crystal, space group, theory, calculated band gap [eV]
Ra3SnS4, R3m, DFT-HSE06, 2.31
KSeO2F, Pc, DFT-HSE06, 3.97